Simulation summary

r²SCANh predicts that barium uranium manganese sulfide (Ba2UMnS6) (space group Fm-3m) has a largest local magnetic moment (spin contribution) of 4.151 Bohr magnetons.
N12-SX gives MgHg3Se2Te2 (space group Cmm2) a theoretical widest gap in the density of states around E_F of 0.697 eV and a theoretical HOMO-LUMO energy gap ΔE_HL of 0.697 eV.
r²SCAN+rVV10 predicts that NiAgZn4 intermetallic (space group C2/m) has an atomic volume of 13.5 Å^3/atom.
PBEsol predicts that SrCa2Mg2Ga2 intermetallic (space group R-3m) has an atomic volume of 27.5 Å^3/atom.
HSE06 predicts that a (11-20) slab of cesium lead thallium chloride (CsPbTlCl6) (space group P312) (7.2 Å film) has an E_vac − E_VBM of 7.78 eV.
r²SCAN gives the (010) surface of Cs2BaCd2Se4 (space group C2/m) (8.9 Å film) an EA of 2.50 eV.
PBEsol predicts that a neutral Cd interstitial in CdZn3S2Te2 (space group Cm) (32-atom cell) (remark: doubtful: the result may have an error that comes from the set-up or the analysis) has a maximum atomic displacement in the host lattice of 2.424 Å.
GFN1-xTB (tight binding) predicts that a Cl-for-Se substitution (Cl_Se) in TaMo3S6Se2 (space group P-6m2) (1 in 8) (remark: doubtful: it relaxed to a cell whose proportions differ from the given one's by over 8%) has a DOS near E_F (about ±0.4 eV) of 0.183 states/eV per atom.
SOGGA predicts that a film, in (001) orientation, of Sr2Pd intermetallic (about 10 Å thick, with La for the outermost Sr) has a work function φ of 2.45 eV.
PBEsol+DMFT gives a Cr-for-Sn substitution (Cr_Sn) in NaCl-type SnSe (1 in 16) a largest paramagnetic-state d-shell local moment at long times of 4.705 Bohr magnetons and a largest instantaneous d-electron local moment of 4.738 Bohr magnetons.
LDA gives Ta4Al2CN(11-20) surface (space group P-3m1) (7.5 Å film) (remark: doubtful: it includes the strain energy of another functional's geometry) an E_surf of 3.03 J/m2.
MACE-MPA-0 (machine-learned potential) predicts that a (001) slab of LaAuZn2 intermetallic (space group Cmcm) (6.8 Å film) has an E_surf of 0.90 J/m2.
r²SCAN+SOC gives the (100) surface of TiTaSb (space group I4/mmm) (6.0 Å film) a DOS near E_F (about ±0.2 eV) of 0.999 states/eV per atom.
HISS+SOC predicts that a S-for-Te substitution (S_Te) (next to 6 Pb) in Pb2CdSeTe2 (space group P3m1) (1 in 8) (remark: doubtful: this method may have relaxed the cell to another structure than the given one) has a theoretical widest gap in the density of states around E_F of 0.705 eV and a theoretical HOMO-LUMO energy gap ΔE_HL of 0.705 eV.
HSE06 predicts that a (101) slab of gallium telluride (Ga2Te5) (space group I4/m) (10.3 Å film) has an E_surf of 0.25 J/m2.
LDA gives a neutral As-on-Ga antisite (As_Ga) (site 2 of 8) in Ga8P5As3 (space group R3m) (48-atom cell) a theoretical widest gap in the density of states around E_F of 0.299 eV and a theoretical HOMO-LUMO energy gap ΔE_HL of 0.299 eV.
r²SCAN predicts that a Bi-for-Ge substitution (Bi_Ge) in scandium ruthenium germanide (Sc4Ru7Ge6) (space group Im-3m) (1 in 12) has a lattice constant a of 8.162 Å, an average distance from the impurity site to the 5 nearest atoms of 2.704 Å and a relative change in mean atomic volume of 1.929 %.
HSE06 gives a Si-for-Sn substitution (Si_Sn) in SnGeS2Se2 (space group P21/m) (1 in 4) (remark: doubtful: it includes the strain energy of another functional's geometry) a substitution energy of -0.05 eV.
HSE06 predicts that the (110) surface of Mo3Cr (space group P4/mmm) (8.7 Å film) (remark: doubtful: it includes the strain energy of another functional's geometry) has an E_surf of 3.29 J/m2.
BEEF-vdW gives a neutral O interstitial defect (O_i) in manganese nickel arsenide (MnNi14As) (space group P4/mmm) (32-atom cell) a DOS near E_F (about ±0.4 eV) of 1.348 states/eV per atom, a spin polarization near the Fermi level of -41.06 %, a total magnetization of the cell of 19.76 Bohr magnetons and a largest local magnetic moment (spin contribution) of 3.348 Bohr magnetons.
PBEsol predicts that SnSbO2Cl (space group Cmcm) has a K_0 of 61 GPa.
HSE06 gives the (010) surface of InAl2P2As (space group Cm) (10.0 Å film) an E_surf of 0.81 J/m2.
MACE-MPA-0 (machine-learned potential) gives Sc4FeGa3 intermetallic (space group P4/mmm) (remark: without LO-TO splitting) a maximum zone-center phonon frequency (no LO-TO splitting) of 245 1/cm.
rev-vdW-DF2 gives CdHg2STe2(100) surface (space group Imm2) (8.9 Å film) an E_vac − E_VBM of 5.16 eV.